## α-Al₂O₃ (R3̄c), complex formed by substitutional carbon on the aluminum site and substitutional chlorine on the oxygen site, charge +1, C1 symmetry, atom: the defect's C, with 3 O as neighbours
r2SCAN results
largest wavenumber from the one-atom partial Hessian (rest of the lattice frozen): 1002 1/cm
Einstein-oscillator wavenumber ν̃_E for one atom vibrating along its second-stiffest axis in an otherwise rigid lattice: 863 1/cm
Einstein wavenumber along the softest principal axis (all other atoms fixed): 736 1/cm